Crystal & Space group & Case & Functional & Remark & Result \\
\hline
InGaZnO4 & P2/m & Rh on Ga's site, Ga and Zn ordered in rows, charge +2, atom: Ga with 5 O at 1.86 to 2.42 Å, 3.2 Å from the defect & PBEsol ΔSCF on r2SCAN geometries & such values missed their lab check, which had only other elements & Ga 2p core-level shift relative to the perfect crystal 0.80 eV \\
a-Ga$_2$O$_3$ & - & Ga atom (with a share of the trapped electrons; neighbours O at 1.90, 1.93, 2.08 and 2.19 Å; nearest metal Ga at 2.42 Å; 1.79 Å from the defect) at an O vacancy (charge 0; the missing O was bonded to 3 Ga; nearest metals Ga at 1.3 Å, Ga at 1.8 Å, Ga at 1.9 Å, Ga at 3.2 Å and Ga at 3.4 Å) & HSE06 ΔSCF on r2SCAN geometries & not checked against measurements; a learned potential made the glass; includes a lasting rearrangement of the glass & ΔE$_B$(Ga 2p) with respect to the pristine-film Ga average -0.18 eV \\